DFT results

With HSE06-D3(BJ)//r2SCAN+rVV10, we obtain for a neutral B atom on Ga's site in bare c(4×4)β-reconstructed GaAs(001) surface (1.28 nm² simulation cell) (remark: r2SCAN+rVV10 missed its lab check) a segregation energy from the ninth to the third atomic layer (negative if favourable) of -0.85 eV, an energy change on moving the solute from the ninth to the fifth atomic layer (negative if favourable) of -0.08 eV and a segregation energy from the ninth to the seventh atomic layer (negative if favourable) of -0.09 eV.